First-principles data

sinoite (disilicon dinitride oxide) (-3% (001) biaxial strain, out-of-plane dimension fixed) was studied in DFT-PBEsol, where its energy relative to the unstrained cell equals 20.48 meV/atom and its mean in-plane stress, positive in tension equals -8.595 GPa.

quartz (silica) (P3_221) (+2% (0001) biaxial strain, out-of-plane dimension fixed) was studied in non-SCC DFTB (tight binding), where its energy relative to the unstrained cell equals 2.226 meV/atom and its mean in-plane stress, positive in tension equals 1.400 GPa.

α-lithium aluminum oxide ((0001)-plane biaxial strain: +1.2%) was studied in SevenNet-l3i5 (machine-learned potential), where its energy relative to the unstrained cell equals 3.300 meV/atom and its mean in-plane stress, positive in tension equals 5.178 GPa.

rhombohedral Mo6Al7 (R-3m) (+1.6% strain applied along the [11-20] axis) was studied in SevenNet-0 (machine-learned potential), where its energy relative to the unstrained cell equals -0.448 meV/atom and its uniaxial stress, positive in tension equals 1.338 GPa.